Computed values

Calculations on C on Si's site with added H near the interface of nitrided SiO2 on the polar faces of 4H-SiC (3.2 Å into the 4H-SiC from interface 1, the Si face, (0001), of 4H-SiC against nitrided SiO2) with r²SCAN (remark: one site in one model; the passivant doesn't stay bonded at the defect; not checked against measurements) yield a binding energy (positive if bound) relative to a free H atom (charge +1 before and after) of 3.77 eV, a binding energy (positive if bound) relative to a free H atom (charge 0 before and after) of 2.92 eV, a binding energy (positive if bound) relative to a free H atom (Fermi level at the VBM of 4H-SiC) of 3.77 eV and a binding energy (positive if bound) relative to a free H atom (Fermi level at mid-gap of 4H-SiC) of 2.92 eV.